DFT results

tetragonal AgCu2Al (I4/mmm) / r2SCAN meta-GGA / density of states within about 0.2 eV of the Fermi level 0.292 states/eV per atom / mean Fermi velocity 11.10 10⁵ m/s / Drude plasma energy (mean over directions) 8.921 eV / Drude plasma energy (in the basal plane) 8.990 eV / Drude plasma energy (along c) 8.780 eV / resistivity times mean free path, ρλ (mean over directions) 7.471 10⁻¹⁶ Ω m²
ZrAuAg4 (P6/mmm) / DFT (PBEsol) / density of states within about 0.2 eV of the Fermi level 0.545 states/eV per atom / shear modulus (Hill average) 32.44 GPa / Young's modulus (Hill average) 89.84 GPa / elastic constant C11 194.3 GPa / elastic constant C12 114.8 GPa / elastic constant C13 67.83 GPa